DFT results

Crystal; Symmetry; System; Theory; Remark; Axial hyperfine parameter b of ⁹¹Zr (defined by A∥ = a + 2b) [MHz]
HfZrO₄; Pc; V(O)-Mg(Hf) associate, polar orthorhombic phase, Hf and Zr in alternate (001) planes, charge +1, spin 1/2, on the O site with 2 Hf and 1 Zr at a mean 2.11 Å, about C1 symmetry, nucleus: Zr with 7 O at 2.10 to 2.22 Å, 2.15 Å from the atom with the most spin; DD-PBE0 on HSE06 geometries; "this charge is never the stable one; the isotropic part lacks core polarization"; 0.52